Calculated properties

gas-phase reaction ScBr3 → ScBr2 + Br
functional: r2SCAN-D4//PBE0-D3(BJ)
remark: not checked against measurements
BDE at 298 K: 435.8 kJ/mol

sapphire (Al2O3), C_i, charge +2
functional: r²SCAN
remark: such values missed their lab check, which had only other elements; metastable, as the same atoms form a lower defect
ΔEB(Al 2p) w.r.t. perfect bulk (initial-state approx., 1 atom, 2.0 Å from defect center): 0.47 eV
Al 2p BE(defective) − BE(pristine), initial state only, 2-atom mean for the lower-valued of 2 kinds of site at 2.4 Å from the defect centre: 0.99 eV
initial-state Al 2p core-level binding energy shift relative to the pristine crystal for an atom 2.4 Å from the defect center (higher value of 2 inequivalent site types at that distance): 1.21 eV
initial-state ΔEB(Al 2p), defective minus perfect crystal, for a single atom 2.9 Å from the defect centre (lower signed value of 2 site types there): 0.88 eV
initial-state Al 2p core-level binding energy shift relative to the pristine crystal for an atom 2.9 Å from the defect center (higher value of 2 inequivalent site types at that distance): 0.96 eV

CuAl2 (space group I4/mcm), interstitial C-C pair, θ phase structure, 96-site supercell
functional: RPBE on rescaled r2SCAN geometries
remark: not checked against measurements; only an order of magnitude, with no vibrational entropy
equilibrium log₁₀[c_pair/(c1 c2)] in dilute solution at 100 °C (c1 and c2 for unpaired atoms, all concentrations per host atom): 6.2
equilibrium log₁₀[c_pair/(c1 c2)] in dilute solution at 400 °C (c1 and c2 for unpaired atoms, all concentrations per host atom): 3.8

N on O's site in amorphous In-Ga oxide (In:Ga = 2:1), charge -1, as a nitride ion, with N bonded to Ga at 1.85 Å, In at 2.12 Å, In at 2.22 Å, In at 2.32 Å
functional: r²SCAN
remark: a learned potential made the glass
wavenumber of the highest harmonic normal mode of the defect in a frozen host: 724 cm⁻¹
atoms-in-molecules (AIM) charge on that nitrogen atom: -1.54 e

Al(N(CH3)2)Cp adsorbed on Al/Sc-terminated Al3Sc(111)
functional: rev-vdW-DF2
nearest-neighbor distance from adsorbate Al to surface Al: 2.66 Å
closest Al(ads)–Sc(surf) contact: 3.18 Å
closest N(ads)–Al(surf) contact: 2.09 Å
closest C(ads)–Sc(surf) contact: 2.79 Å
Al–N bond distance in the adsorbate: 1.97 Å
C–N bond distance in the adsorbate: 1.48 Å

CsCl-type NiAl(110) / CsCl-type RuAl(110) junction, listed from the bottom up, strained by up to 2.1%, close-packed rows parallel
functional: r2SCAN + Landauer transport
remark: this method missed its lab check on sharp joins of pure metals; an idealized interface; it has moments that may be an artifact
resistance-area product: 1.36 fΩ m²
mean electron reflectivity (incidence from the lower NiAl): 55.4 %
average reflection probability of electrons arriving from the overlying RuAl: 66.9 %
G/A (Landauer): 0.4493 ×10¹⁵ S/m²

amorphous SiCN:H dielectric whose H atomic fraction is 39% (represented by Si36N22C28H54), reaction Si-CH3 + HBr → Si-Br + CH4 of one molecule with one Si-CH3 bond, at one 1.87 Å bond picked for a low transition state, with the attacked Si bonded to 1 N and 3 C, and the leaving C to 3 H and 1 Si at angles of 111°, 111° and 112° to the bond
functional: PBE0-D3(BJ) on r2SCAN+rVV10 geometries
remark: the glass is a bond-switching model
calculated zone-centre energy gap of the cell prior to the molecule's arrival: 5.39 eV
calculated band gap Eg of the simulation cell (Γ point, pre-reactive complex): 5.30 eV
calculated Eg(Γ) of the product cell: 5.36 eV

adsorbate-free Ru(0001), C atom (in C6H18N3Sn; bonded to 3 H and N; one of 6 alike) of reacted Sn(NMe2)4 (split into C6H18N3Sn (on Ru) and C2H6N (on Ru)), coverage 0.99 per nm²
functional: PBEsol ΔSCF on r2SCAN+rVV10 geometries
remark: its lab check passed, but had no case like this; other products may be lower
C 1s XPS peak position on a Fermi-referenced binding-energy scale calibrated with one measured line: 285.22 eV

a shorted capacitor of polar (Pca21) Hf0.5Zr0.5O2 (001) between Pt(111) electrodes, 8 cation planes thick, ordered alloy, fcc Pt strained to fit the film, abrupt single-domain model, polarization counted from cubic fluorite, polarized from bottom to top, with one O moved from the film's outermost layer into the electrode at the bottom interface, one per 53 Å², neutral cell
functional: r2SCAN+rVV10
remark: not checked against measurements; the electrode is strained by up to 5.7%; an electrode reconstructed
distance from the removed atom's site to the nearest zirconium after ionic relaxation: 2.17 Å
distance from the removed atom's site to the nearest platinum after ionic relaxation: 1.60 Å
distance from the removed atom's site to the nearest oxygen after ionic relaxation: 2.24 Å
distance from the removed atom's site to the nearest hafnium after ionic relaxation: 2.12 Å
distance from the moved O to the nearest Pt (after relaxation): 1.96 Å

1,5-cyclooctadiene adsorbed on bare Cu(111), coverage 1.14 per nm², intact
functional: r2SCAN+rVV10
E_def(surface): 0.03 eV
adsorbate distortion energy: 0.05 eV
interaction energy of the strained adsorbate and surface in the distortion/interaction analysis: -1.00 eV
nonlocal dispersion component of E_ads: -0.60 eV

gaseous SiH2Cl⁺, singlet, cation of: chlorosilyl radical
functional: ωB97X-D3(BJ)
ω_1 (harmonic, 6 modes in ascending order): 633 cm⁻¹
ω_2 (harmonic, 6 modes in ascending order): 692 cm⁻¹
ω_3 (harmonic, 6 modes in ascending order): 715 cm⁻¹
ω_4 (harmonic, 6 modes in ascending order): 951 cm⁻¹
ω_5 (harmonic, 6 modes in ascending order): 2332 cm⁻¹
ω_6 (harmonic, 6 modes in ascending order): 2386 cm⁻¹

bimolecular surface reaction of Al(CH3)2 and MoO2Br2 adsorbates to Al(CH3)2Br and MoO2Br adsorbates on the (321) face of molybdenum
functional: r2SCAN+rVV10//rev-vdW-DF2
remark: this method puts whole depositions too far uphill
reaction energy relative to isolated adsorbed species, without coadsorbate interactions: 0.10 eV

amorphous In-Zn mixed oxide with a molar In-to-Zn ratio of 1:2, Zn atom (neighbours O at 1.89, 1.96 and 1.99 Å; H at 1.76 Å; nearest metal Zn at 2.86 Å; 1.76 Å from the defect) at an O vacancy holding one H (charge +1; as H on metal; the missing O was bonded to 1 In and 2 Zn; nearest metals Zn at 1.9 Å, In at 2.0 Å, Zn at 2.0 Å, In at 3.2 Å and Zn at 3.3 Å)
functional: r²SCAN
remark: not checked against measurements; a learned potential made the glass; without the cell's charged background, about 0.2 eV higher per unit of positive charge; with the core hole its sign may differ
Zn 1s binding energy shift without final-state effects, relative to the Zn average in the defect-free film: 0.65 eV
initial-state Zn 1s core-level shift (CLS) from the same atom's binding energy in the pristine structure: 0.97 eV

Cl⁺ fragment ion production via e⁻ + PCl2(NCO) → PCl(NCO) + Cl⁺ + 2e⁻ in the gas phase
functional: r2SCAN-D4//ωB97X-D3(BJ)
remark: not checked against measurements
thermodynamic energy threshold E_thr at 0 K: 16.27 eV

aqueous cleavage of the Si-N bond of Si(SiH3)(NH2)2-NHSiH3 (a cluster model of silicon-rich nitride) by H3PO4, 3 further explicit waters, etchant at 1 mol/L, associative path
functional: ωB97M-V/SMD//B3LYP-D4
remark: this method missed its lab check; probably overstates the barrier, as another protonated group would leave first; ωB97M-V's Si-N barriers are far below those from measured etch rates
ΔG‡(25 °C, largest rise from reactants or any earlier minimum): 67.9 kJ/mol
log₁₀(k_TST/s⁻¹) per bond (25 °C, [etchant] = 1 M): 0.9

bare W(110), surface W atom (bonded to H and 10 W, and to P of the adsorbate; level with the adsorbate-free surface's top heavy atom; one of 2 alike) beside reacted PH3 (split into HP (on W) and 2 × H (on W)), coverage 0.88 per nm²
functional: r2SCAN+rVV10
remark: other products may be lower
d(W–H): 2.00 Å
minimum W–W bond length: 2.69 Å
longest W–W bond length: 3.36 Å
W–P(ads) bond length: 2.39 Å

gaseous MoF3Cl2, name: dichlorotrifluoromolybdenum
functional: ωB97M-V without VV10//ωB97X-D3(BJ)
remark: not checked against measurements
static electronic polarizability (αxx + αyy + αzz)/3: 10.9 Å³

surface decomposition of CHNH2* to CHNH* + H* on the Al termination of RuAl(100)
functional: r2SCAN+rVV10//rev-vdW-DF2
remark: the same calculation in rev-vdW-DF2 missed its lab check
activation energy (Ea) relative to the adsorbed reactant state: 1.12 eV

amorphous TiO2 surface with an OH density of 4.1 nm⁻², reaction [C4H10O3P]H* + HfCl4 → [C4H10O3P]HfCl3* + HCl at a full inhibitor layer of butylphosphonic acid (bound by BuPO3H2 + OH* → PC4H10O3* + H2O; 3.4 per nm²), 1.46 nm² cell, gas at 10 Pa
functional: transition-state theory on HSE06-D3(BJ)//r2SCAN+rVV10
remark: not checked against measurements; an unconfirmed saddle; one patch of a glass that a learned potential made; with estimated vibrations
Arrhenius activation energy for reaction from the adsorbed state (250 °C): 0.94 eV
log10 of the first-order rate constant for reaction of the adsorbed species, in s⁻¹, at 250 °C: 4.0
log10 of the probability of reaction per gas-surface collision at 250 °C: 0.0

AlN(10-10) surface without adsorbates, reaction N2H4(g) → N2H3* + H* (dissociative adsorption; N2H3 goes to the Al atom and H to the N atom) at two bonded surface atoms (bare Al and bare N), 1.23 nm² cell
functional: ωB97M-V//r2SCAN+rVV10
remark: r2SCAN+rVV10 missed its lab check on barriers
activation barrier from the adsorbed state: 0.54 eV
transition-state energy relative to the separated reactants: -2.07 eV
reverse reaction barrier: 1.64 eV

cubic In2O3, Vac_O–Mg_In pair, charge +2, spin 1/2, on the In site with 6 O at a mean 2.19 Å, about C1 symmetry, nucleus: In with 5 O at 2.10 to 2.21 Å, 2.61 Å from the atom with the most spin
functional: HSE
remark: the isotropic part lacks core polarization
¹¹⁵In HFC tensor principal value closest to zero: -152 MHz
principal ¹¹⁵In hyperfine coupling constant of intermediate magnitude: -155 MHz
¹¹⁵In HFC tensor principal value of greatest magnitude: -156 MHz

zinc blende Si0.5Ge0.5, Ni_Si, an ordered alloy, net spin 1 μB at charge +1 and 2 μB at charge 0
functional: HSE
remark: the same atoms are lower as another defect; the spin is unsure
mass-weighted structural difference ΔQ = (Σ mi ΔR_i²)^½ between charge states +1 and 0: 1.73 amu^½ Å
largest atomic displacement between the +1 and 0 charge states: 0.07 Å

Hf(NMe2)4 adsorbed on 4H-SiC(0001), with one OH on each top Si atom, coverage 1.02 per nm², reacted: HfC8H25N4 (with H from the surface, on O)
functional: rev-vdW-DF2//r2SCAN+rVV10
remark: not checked against measurements; an idealized termination; other products may be lower
adsorption energy of the reacted state relative to the gas-phase molecule (negative if exothermic): -1.36 eV

bare (001) surface of C54-TiSi2, F atom (in C4F5; bonded to C; F-C 1.36 Å; one of 4 alike) of reacted octafluorocyclobutane (split into F (on Ti), C4F5 (on Ti) and 2 × F (on Si and Ti)), coverage 0.64 per nm²
functional: r2SCAN ΔSCF on r2SCAN+rVV10 geometries
remark: its lab check passed, but had no case like this; the thin slab distorts; the surface is metastable, as it has a lower form; other products may be lower
F 1s XPS peak position on a Fermi-referenced binding-energy scale calibrated with one measured line: 686.67 eV